First-principles data

α-cristobalite SiO2 (101) with silanol number αOH = 4.9 nm⁻² (single silanols), O atom (in Cl3H2HfO3Si; bonded to H and Hf; accepting an H bond from O; one of 2 alike) of the adsorbed product of the step Hf-O-H* + SiCl4 → Hf-O-SiCl3* + HCl (earlier: HfCl4 binds at O-H and loses Cl as HCl, then H2O replaces the grafted group's Cl with OH, releasing HCl (three times)), coverage 0.61 × 10¹⁴ cm⁻² by r²SCAN on r²SCAN+rVV10 geometries (remark: the product may have lower forms) => O Bader charge (ground state) -1.30 e, final-state Bader charge of O, including the core-hole charge -0.77 e, adsorbate's uptake of Bader electrons in response to core ionisation (overstates the charge transfer) 0.16
hydroxylated monoclinic HfO2(-111), with 2.3 terminal OH and 2.3 bridging OH per nm², surface O atom (bonded to H and Hf, and to Hf of the adsorbate; level with the adsorbate-free surface's top heavy atom) beside intact adsorbed Hf(NMe2)4, coverage 0.76 per nm² by r²SCAN on r²SCAN+rVV10 geometries (remark: at best metastable, as a reacted form is lower) => O Bader charge (ground state) -1.31 e, final-state Bader charge of O, including the core-hole charge -0.87 e
bare Cu(111), O atom (bonded to H and C, and to Cu of the surface) of intact adsorbed BuOH, coverage 1.14 per nm² by r²SCAN on r²SCAN+rVV10 geometries => O Bader charge (ground state) -1.20 e, final-state Bader charge of O, including the core-hole charge -0.83 e, adsorbate's uptake of Bader electrons in response to core ionisation (overstates the charge transfer) 0.44
p(2×1)-O/Mo(110) (0.5 ML, threefold hollow), surface O atom (bonded to H and 3 Mo; 0.2 Å above the adsorbate-free surface's top heavy atom) beside reacted hexafluoroacetylacetone (enol) (split into C5HF6O2 (on Mo) and H (on O)), coverage 0.89 × 10¹⁴ cm⁻² by r²SCAN on r²SCAN+rVV10 geometries (remark: other products may be lower) => O Bader charge (ground state) -1.28 e, final-state Bader charge of O, including the core-hole charge -1.03 e
monoclinic hafnium zirconate (HfZrO4) (space group #7), Hf-site Pt, polar orthorhombic phase, Hf and Zr in alternate (001) planes, charge 0, atom: O with 1 Hf at 2.01 Å and 2 Zr at 2.02 to 2.13 Å, 2.9 Å from the defect by r²SCAN => net Bader charge on O in the ground state -1.26 e, Bader charge difference Δq of O (defective minus pristine crystal) 0.08 e
α-Al2O3 (0001) (hydroxylated, bridging OH: 15.3 nm⁻²), surface O atom (bonded to 2 Al, and to Hf of the adsorbate; accepting an H bond from O; 0.1 Å above the adsorbate-free surface's top heavy atom; one of 2 alike) beside the adsorbed product of the step O-H* + O-Hf(OH)3* → (O)2Hf(OH)2* + H2O (earlier: HfCl4 binds at O-H and loses Cl as HCl, then H2O replaces the grafted group's Cl with OH, releasing HCl (three times)), coverage 0.73 × 10¹⁴ cm⁻² by r²SCAN on r²SCAN+rVV10 geometries (remark: the product may have lower forms) => O Bader charge (ground state) -1.46 e, final-state Bader charge of O, including the core-hole charge -0.85 e, CLS_max − CLS_min for O 1s over like atoms (initial state) 0.06 eV
bare amorphous InGaZnO4, O atom (bonded to Mo, and to Ga of the surface) of intact adsorbed MoO2Cl2, coverage 0.86 per nm² by r²SCAN on r²SCAN+rVV10 geometries (remark: one small patch, and a learned potential made the glass; partly dissociated, with a bond stretched by over 18%; at best metastable, as a reacted form is lower) => O Bader charge (ground state) -0.86 e
0.25 ML O(hcp)/Ru(0001)-(2×2), O atom (bonded to O, and to 2 Ru of the surface) of intact adsorbed O3, coverage 0.99 × 10¹⁴ cm⁻² by r²SCAN on r²SCAN+rVV10 geometries (remark: at best metastable, as a reacted form is lower) => O Bader charge (ground state) -0.48 e, final-state Bader charge of O, including the core-hole charge -0.38 e, adsorbate's uptake of Bader electrons in response to core ionisation (overstates the charge transfer) 0.83